First-principles data

[r²SCAN] a-In–Ga–Zn–O with cation ratio In:Ga:Zn = 10:1:1, H atom (of a hydroxyl; nearest O at 0.992 and 1.71 Å; its O has Ga at 1.94 Å (which has 5 O), In at 2.31 Å (4 O), In at 2.52 Å (6 O)) at interstitial H (charge -1; as a hydroxyl; nearest metals Ga at 2.5 Å, In at 2.7 Å, In at 2.9 Å, In at 2.9 Å and In at 2.9 Å) (remark: such values missed their lab check, which had only other elements; a learned potential made the glass; metals trap two of the electrons, and in HSE06 such forms are almost never as stable as charge +1): ²H quadrupolar coupling constant (C_Q) = 0.211 MHz, η_Q = 0.06
[HSE06 on r2SCAN geometries] amorphous InGaZnO4 of low density (5.24 g/cm³), H atom (of a hydroxyl; nearest O at 0.968 and 2.50 Å; its O has Zn at 2.03 Å (which has 4 O), Zn at 2.12 Å (5 O), In at 2.37 Å (5 O)) at interstitial H (charge -1; as a hydroxyl; nearest metals Zn at 2.5 Å, Zn at 2.6 Å, In at 2.8 Å, Ga at 2.9 Å and Zn at 3.1 Å) (remark: such values missed their lab check, which had only other elements; a learned potential made the glass; the structure isn't a minimum in HSE06; metals trap two of the electrons, and in HSE06 such forms are almost never as stable as charge +1): ²H quadrupolar coupling constant (C_Q) = 0.301 MHz, η_Q = 0.05
[PBEsol] tetragonal Ta-Al compound TaAl3 (space group No. 139), D022 structure, in shear on (001) along [010], other stresses relaxed (remark: the same calculation in r2SCAN missed its lab check; in r2SCAN an instability sets in before the peak): ideal shear strength (first maximum of the true stress) = 17.8 GPa
[r²SCAN] a-In–Ga–Zn–O with cation ratio In:Ga:Zn = 5:1:6, O atom (bonded to 2 Ga and 1 Zn; 2.73 Å from the defect) at interstitial H (charge -1; as a hydroxyl; nearest metals Ga at 2.4 Å, In at 2.5 Å, Ga at 2.5 Å, Zn at 2.6 Å and Zn at 2.6 Å) (remark: such values missed their lab check; a learned potential made the glass; it may ionize in a larger cell; metals trap two of the electrons, and in HSE06 such forms are almost never as stable as charge +1; includes a lasting rearrangement of the glass): ¹⁷O C_Q = 5.17 MHz, η_Q = 0.84
[r²SCAN] a-In–Ga–Zn–O with cation ratio In:Ga:Zn = 1:2:1, Zn atom (with a share of the trapped electrons; neighbours O at 1.97, 2.11 and 2.15 Å; nearest metal Ga at 2.58 Å; 1.71 Å from the defect) at an O vacancy holding one H (charge -1; as H on metal; the missing O was bonded to 1 In, 1 Ga and 1 Zn; nearest metals Ga at 1.6 Å, Zn at 1.7 Å, In at 2.5 Å, Zn at 3.2 Å and Ga at 3.2 Å) (remark: a learned potential made the glass; metals trap two of the electrons, and in HSE06 such forms are almost never as stable as charge +1): increase in s-electron count within the atomic sphere relative to the same atom without the defect = 0.06
[r²SCAN] cubic indium phosphide InP (space group No. 216), vacancy on the In sublattice at the In core of the perfect 60° dislocation, Burgers vector 1/2⟨110⟩, line along ⟨110⟩, glide plane (111), core structure: glide set, with a 5/7 ring and a single period, one defect per 16.7 Å of line (remark: not checked against measurements; a neighbour fills the vacancy at the core or in the bulk): (+3/+1) transition level above the bulk valence band maximum for the defect in bulk material = 0.07 eV, (+1/-3) transition level above the bulk valence band maximum for the defect in bulk material = 0.80 eV
[r2SCAN with a full core hole] amorphous In-Ga-Zn oxide (In:Ga:Zn = 1:4:1), O atom (neighbours Ga at 1.84 Å (which has 4 O), Zn at 2.03 Å (4 O), In at 2.07 Å (5 O)), defect-free, quenched sample 6, 1 eV broadening, energy scale calibrated to ZnO's measured peak (remark: such values missed their lab check; a learned potential made the glass): oxygen K-edge photoabsorption onset (defined by σ reaching 0.25 Mb) = 531.77 eV, center of mass of the O K-edge XAS spectrum between 528 and 548 eV = 538.45 eV, energy of the 1st of 4 peaks in the oxygen K-edge X-ray absorption spectrum = 533.2 eV, energy of the 2nd of 4 maxima in the oxygen K-edge X-ray absorption spectrum = 536.9 eV, O K-edge XAS peak energy E_peak (3rd of 4) = 538.8 eV, 4th peak energy in O K-XANES (of 4 peaks) = 545.0 eV
[r²SCAN] a-In–Ga–Zn–O with cation ratio In:Ga:Zn = 2:1:3, Ga atom (bonded to 4 O; 3.54 Å from the defect) at an O vacancy holding one H (charge -1; as H on metal; the missing O was bonded to 2 In and 2 Zn; nearest metals Zn at 1.8 Å, Zn at 1.9 Å, In at 2.4 Å, In at 3.1 Å and Zn at 3.5 Å) (remark: not checked against measurements; a learned potential made the glass; the structure isn't a minimum in HSE06; it may ionize in a larger cell; metals trap two of the electrons, and in HSE06 such forms are almost never as stable as charge +1; without the cell's charged background, about 0.2 eV higher per unit of positive charge; with the core hole its sign may differ): initial-state Ga 1s binding energy relative to the average for gallium in the defect-free film = 0.02 eV, initial-state Ga 1s core-level binding energy shift relative to the same atom in the defect-free structure = -0.20 eV
[PBEsol on HSE06 geometries] sapphire (Al2O3), substitutional sodium on the aluminum site (Na_Al), charge -1, spin 1/2, about C1 symmetry, nucleus: Al with 6 O at 1.86 to 1.97 Å, 2.92 Å from the atom with the most spin: ²⁷Al C_Q = 1.27 MHz, site spin magnetisation (Voronoi-cell integration) = -0.002 electrons
[LAK on r2SCAN geometries] I-doped wurtzite CdS (P6₃mc) with I on 2.78% of the S sites (5.5×10²⁰ cm⁻³), periodic array of neutral dopants, at the undoped r2SCAN+rVV10 lattice, no spin-orbit coupling (remark: the same calculation in HSE06 missed its lab check): Fermi energy referenced to the VBM = 2.895 eV, optical band gap widening = 1.032 eV, electron conductivity effective mass = 0.384 m₀, bare plasma frequency ω_p = 1.41 eV
[PBE0-D3(BJ)/SMD//B3LYP-D4] reaction CH3COOH + Ti(OH)3(OTi(OH)3) → Ti(OH)3(OC(O)(CH3)) + Ti(OH)4 in aqueous solution, undissociated molecules at 1 mol/L in pure water, no explicit solvent (remark: checked against only a few measurements): Δ_rG(25 °C) = 23.7 kJ mol⁻¹
[RPBE//rev-vdW-DF2] reaction MoO2(acac)2* + O* → MoO2(CH3C(O)CC(CH3)O)(acac)* + OH* on Mo(110) precovered with 4.6 O per nm², 1.75 nm² cell, acac: acetylacetonate: energy barrier measured from the isolated adsorbed reactants = 1.36 eV
[optB86b-vdW on r2SCAN geometries] tetragonal titanium tantalum nitride TiTaN2 (space group No. 141), palladium–vacancy pair moving on the nitrogen sublattice, an ordered alloy (remark: the same calculation in r2SCAN missed its lab check; diffusion in real samples may be far faster): activation energy for diffusion including the vacancy formation energy relative to N2 = 4.88 eV
[TASK on r2SCAN geometries] InGaZnO4 (space group R3m) with 6.25% W substitution on the Zn sublattice (7.7×10²⁰ cm⁻³), crystal with Ga and Zn in separate layers, periodic array of neutral dopants, at the undoped r2SCAN lattice, site symmetry 3m, no spin-orbit coupling (remark: not checked against measurements): magnetic moment per dopant atom = 2.08 Bohr magnetons, on-site magnetic moment of tungsten = 1.64 Bohr magnetons, spin moment on the atoms adjacent to W = 0.02 Bohr magnetons
[HSE06] α-quartz SiO2 (space group No. 154), vacancy-fluorine pair (Vac_O–F_O), net spin 1 μB at charge 0 and 0 μB at charge -1, in a metastable form at charge 0 (remark: it has rearranged away from the named sites; one vibration describes it poorly; such values missed their lab check): HR factor, q = 0, starting at the q = -1 geometry = 98, effective phonon frequency ħΩ for charge state 0 in the 0/-1 configuration coordinate diagram = 22 meV, HR factor, q = -1, starting at the q = 0 geometry = 85, effective phonon frequency ħΩ for charge state -1 in the 0/-1 configuration coordinate diagram = 36 meV, 0 K emission peak width (FWHM) for capture of a VBM hole by the -1 charge state = 0.64 eV
[r²SCAN] a-In–Ga–Zn–O with cation ratio In:Ga:Zn = 2:3:1, O atom (bonded to 2 In and 2 Ga; 3.64 Å from the defect) at interstitial H (charge +1; as a hydroxyl; nearest metals In at 2.5 Å, In at 2.6 Å, In at 2.8 Å, In at 2.9 Å and Ga at 3.1 Å) (remark: such values missed their lab check; a learned potential made the glass): ¹⁷O C_Q = 2.11 MHz, η_Q = 0.28